Simulation summary

At the r2SCAN level, a (110) slab of LaNiBi (F-43m) (slab thickness = 11.7 Å) shows a conduction band minimum below the vacuum level of 3.2 eV.
According to r2SCAN, the (010) surface of Cs2K2OsO4 (C2/m) (6.4 Å film) has a conduction band minimum below the vacuum level of 0.8 eV.
At the LDA level, a (10-10) slab of AlSnO3 (P-31m) (slab thickness = 8.6 Å) shows a conduction band minimum below the vacuum level of 5.3 eV.
At the PBEsol level, a (11-20) slab of InGa4PSb4 (R3m) (slab thickness = 4.3 Å) shows a conduction band minimum below the vacuum level of 3.9 eV.
According to LDA, a (100) slab of Tl2ZnSiTe4 (I-42m) (slab thickness = 8.3 Å) has a conduction band minimum below the vacuum level of 4.8 eV.
At the HISS level, a sheet of NiTeS (remark: doubtful) shows a conduction band minimum below the vacuum level of 4.4 eV.
According to SOGGA, a (100) slab of Na2TlPS4 (I-42m) (slab thickness = 7.0 Å) has a conduction band minimum below the vacuum level of 3.2 eV.
At the r²SCAN+D3(BJ)-ATM level, a (010) slab of SrAg2Te2 (C2/c) (slab thickness = 8.8 Å) shows a conduction band minimum below the vacuum level of 2.3 eV.
According to PBEsol, the (010) surface of Ag2TlAsS4 (I222) (13.6 Å film) (remark: doubtful: the cells may differ in a second way, such as a distortion that only some of them made, so their differences needn't come from the stated change) has a conduction band minimum below the vacuum level of 4.4 eV.
At the HSE06 level, a (001) slab of NaRuBi2O6 (P2_1/c) (slab thickness = 16.0 Å) (remark: not the ground state) shows a conduction band minimum below the vacuum level of 3.7 eV.
According to MS0, a (100) slab of ZnIn2SnSb4 (I-42m) (slab thickness = 16.0 Å) has a conduction band minimum below the vacuum level of 4.6 eV.
According to HSE06, a (010) slab of SnSi3 (Imm2) (13.2 Å slab, dangling bonds saturated with H) has a conduction band minimum below the vacuum level of 3.7 eV.
According to HSE06+D3(BJ), a nanosheet of ZrSn4S10 (C2/m) (1 monolayer) has a conduction band minimum below the vacuum level of 5.5 eV.
According to HSE06, a (010) slab of Pb6S5Te (C2/m) (slab thickness = 12.8 Å) has a conduction band minimum below the vacuum level of 3.1 eV.
At the PBEsol level, the (11-20) surface of SrCaNF (R3m) (5.4 Å film) shows a conduction band minimum below the vacuum level of 2.2 eV.
According to PBEsol, a nanosheet of InSiTe3 has a conduction band minimum below the vacuum level of 4.4 eV.
According to r2SCAN, a thin film exposing the (100) face of K2CdSiTe4 (roughly 13 angstroms thick, using the ordered phase's crystallographic axes, outermost tellurium atoms replaced by sulfur) has a conduction band minimum below the vacuum level of 3.4 eV.
At the PBEsol level, the (010) surface of Pb4CdS5 (Immm) (11.7 Å film) shows a conduction band minimum below the vacuum level of 3.3 eV.
According to r2SCAN, the (100) surface of Ag2CdSiTe4 (I-42m) (6.3 Å film) has a conduction band minimum below the vacuum level of 3.6 eV.
According to HSE06, a Si-on-P substitution in a sheet of MgPSe3 (with 12.5% silicon) has a conduction band minimum below the vacuum level of 6.4 eV.
At the HSE06 level, the (001) surface of UPb2TeO8 (P21/c) (11.9 Å film) shows a conduction band minimum below the vacuum level of 3.0 eV.
According to r2SCAN, a (001) slab of AgGaOS (P2_1/c) (slab thickness = 11.6 Å) has a conduction band minimum below the vacuum level of 4.4 eV.
According to LDA, a (010) slab of Sr2AuN (P2_1/m) (slab thickness = 7.8 Å) has a conduction band minimum below the vacuum level of 3.1 eV.
According to PBEsol, a (001) slab of KInS (Cmcm) (slab thickness = 15.0 Å) has a conduction band minimum below the vacuum level of 2.9 eV.